Calculated properties

formula & space group & system & method & remark & result \\
\hline
NaBi3Ge5O14(SO4) & P1 & - & r2SCANh & - & calculated direct band gap 4.53 eV; volumetric mass density 5.27 g/cm^3; energy above the lowest-energy combination of other phases 107 meV atom⁻¹ \\
Sr$_5$NiBi$_2$ & Pbam & - & r2SCAN+rVV10 & - & E$_{form}$ -0.65 eV atom⁻¹ \\
Co4Pt5 & I4/mmm & - & r2SCAN & - & incompressibility 224 GPa \\
Mg$_2$VB$_5$ & Cmcm & - & r2SCAN & - & atomic volume 9.2 Å3/atom \\
LuAlO$_3$ & R3c & - & r2SCAN & - & E$_{form}$ -3.56 eV atom⁻¹ \\
Cs$_2$Cu$_4$Te$_9$ & R3 & - & r2SCAN+rVV10 & - & incompressibility 16 GPa \\
Y8RhSe7 & Cmmm & (010) surface & r2SCAN & on the Y4RhSe3 side of (010), next to Rh and Y & N$_2$ dissociation barrier starting from the gas-phase molecule at the r2SCAN level 0.08 eV; dissociation barrier of adsorbed N$_2$ (r2SCAN) 0.53 eV; energy of dissociatively adsorbed N$_2$ with adjacent fragments, using the r²SCAN functional -1.32 eV \\
LaScGe3 & P63/mmc & - & PBEsol & - & volumetric mass density 6.20 g/cm^3; energy above the lowest-energy combination of other phases 45 meV atom⁻¹; density of states at the Fermi energy 0.68 per eV per atom \\
KTh2(PO4)3 & R-3c & - & r2SCAN & - & calculated VBM–CBM gap 5.63 eV \\
CsVF$_3$ & P6$_3$/mmc & - & r2SCAN+U & - & shear modulus 8 GPa; modulus of elasticity 21 GPa \\
RhPdBi$_2$ (10$\bar{1}$0) & P$\bar{3}$m1 & - & r2SCAN+rVV10 & - & surface formation energy 0.95 J m-2 \\
Mg$_8$TiHg$_7$ & I4/mmm & - & r2SCAN & - & E$_{form}$ -0.19 eV atom⁻¹ \\
ordered Sc$_{0.125}$Al$_{0.875}$N & Cm & - & HSE06 with spin-orbit coupling where it matters, at 300 K & - & density of states effective mass for electrons m$_{de}$ with the HSE06 hybrid functional 0.31 m_e \\
Zn2SiO4 & I-42d & interstitial H & r2SCAN & - & change in total magnetic moment of the cell on adding one H atom 0.00 μ_B \\
LaAg$_8$Al$_7$O$_{16}$ & R$\bar{3}$m & - & r2SCAN & - & volumetric mass density 6.27 g/cm^3; energy above the lowest-energy combination of other phases 163 meV atom⁻¹; cohesive energy (E$_{coh}$) 5.10 eV atom⁻¹ \\
hcp Xe & - & - & rev-vdW-DF2 & - & calculated dE_g/d ln V -0.44 eV; pressure coefficient of the energy gap (dE_g/dp) 136.7 meV per GPa; calculated volume deformation potential of the minimum direct band gap -0.44 eV \\